[HSE06 on r2SCAN geometries] InGaZnO4 quenched into the amorphous state at 270 K ps⁻¹, O atom (bonded to 2 In and 1 Ga; 3.41 Å from the defect) at interstitial H (charge -1; as a hydroxyl; nearest metals Ga at 2.4 Å, In at 2.5 Å, Zn at 2.5 Å, In at 2.8 Å and In at 2.8 Å) (remark: such values missed their lab check; a learned potential made the glass; metals trap two of the electrons, and in HSE06 such forms are almost never as stable as charge +1; includes a lasting rearrangement of the glass): C_Q (e²qQ/h) of ¹⁷O = 4.72 MHz
[ωB97M-V//ωB97X-D3(BJ)] gas-phase dissociative ionization e⁻ + AcOEt → CH3CH2OCO⁺ + CH3 + 2 e⁻, parent molecule: ethyl acetate: thermodynamic threshold energy at 0 K = 10.97 eV
[r2SCAN+rVV10] Si(100)-(2×1) with every dimer capped by one OH and one H, the OH groups aligned on one side of the row, C atom (in C5H9N2, which has no bond to the surface; bonded to 3 H and N; C-N 1.45 Å) of reacted 1,3-dimethylimidazol-2-ylidene (turned into C5H9N2 (with H from the slab, with no bond to the surface)), coverage 0.85 per nm² (remark: other products may be lower): bonded C–H distance = 1.09 Å, height above the topmost non-hydrogen atom of the adsorbate-free surface = 2.2 Å
[ωB97M-V//PBE0-D3(BJ)] gaseous TiI: ground-state multiplicity = 4
[PBEsol on r2SCAN+rVV10 geometries] RP-structured Sr2TiO4, (001) film clamped to the lattice of SrVO3, space group I4/mmm, the ideal Ruddlesden-Popper cell's axes a ≤ b (remark: not checked against measurements): average Born effective charge of Sr along the a axis = 2.40 e, ⟨Z*bb⟩ of Sr = 2.40 e, Born effective charge along c averaged over all Sr ions = 2.69 e, average Born effective charge of Ti along the a axis = 7.20 e, ⟨Z*bb⟩ of Ti = 7.20 e, Born effective charge along c averaged over all Ti ions = 4.99 e
[r2SCAN on r2SCAN+rVV10 geometries] unsupported (101) nanosheet comprising 6 cationic layers of t-ZrO2 (P42/nmc), indexed on a 3.6 × 3.6 × 5.2 Å cell, 1×2 cell, bare, doped with 2 Y for Zr and 1 O vacancy per 91 Å² cell, dopants in the outermost cation layer (remark: not checked against measurements): doping reaction energy (reactant: bixbyite Y2O3, by-product: monoclinic ZrO2) = -0.837 eV per Y, vacuum-level step change ΔΔE_vac (doped minus undoped, dopant side minus opposite side) = -0.40 eV
[scalar-relativistic r2SCAN] an isolated pair of neutral Mg and Sb atoms, lowest electronic state found, head-on collision, by centre-of-mass energy (remark: not checked against measurements): minimum interatomic separation R_min in a collision at 1 eV = 2.104 Å, minimum interatomic separation R_min in a collision at 3 eV = 1.923 Å, minimum interatomic separation R_min in a collision at 10 eV = 1.635 Å, minimum interatomic separation R_min in a collision at 30 eV = 1.318 Å, minimum interatomic separation R_min in a collision at 100 eV = 1.012 Å, minimum interatomic separation R_min in a collision at 300 eV = 0.775 Å
[r2SCAN+rVV10] RuCp2 adsorbed on bare monoclinic WO3(001), coverage 0.92 per nm², intact (remark: not checked against measurements; the gap nearly closes, so it's sensitive to the cell and method): adsorbate binding energy Eb (more negative = stronger binding) = -0.88 eV